Calculated properties

Task: estimate the transition-state theory on optB88-vdW//r2SCAN+rVV10 result for the reaction O-H* + Ru(EtCp)2 → O-Ru(EtCp)* + EtCpH (Ru(EtCp)2 = bis(ethylcyclopentadienyl)ruthenium) at a full inhibitor layer of methanesulfonic acid (bound by MeSO3H + OH* → CH3SO3* + H2O; 0.7 per nm²) on methylated amorphous SiO2 with 2.8 Si-CH3/nm² and 1.4 OH/nm² (model of SiOCH) (1.45 nm² supercell, gas pressure 10 Pa) (remark: not checked against measurements; one patch of a glass that a learned potential made; the slab may have a lower form; with estimated vibrations).
Answer: log₁₀ of the net reaction rate per surface site (s⁻¹) at 150 °C, side reactions ignored -19.1, log₁₀ of the net reaction rate per surface site (s⁻¹) at 250 °C, side reactions ignored -14.7 and log₁₀ of the net reaction rate per surface site (s⁻¹) at 350 °C, side reactions ignored -12.0